DFT results

## baddeleyite-type HfO₂, Nb substitutional on Hf neighboring a C substitutional on O, charge +2, spin 1/2, on the O site with 3 Hf at a mean 2.08 Å, about C1 symmetry, nucleus: Nb with 6 O at 1.99 to 2.19 Å and 1 C at 2.02 Å, part of the defect, 2.02 Å from the atom with the most spin
PBEsol on HSE06 geometries results
remark: transition-metal guests' couplings missed their lab check; much of the isotropic part may be the PAW potential's error; the PAW potential put a test molecule's isotropic part far off; the orbital term is left out, and may be large
⁹³Nb isotropic hyperfine coupling constant: 20.2 MHz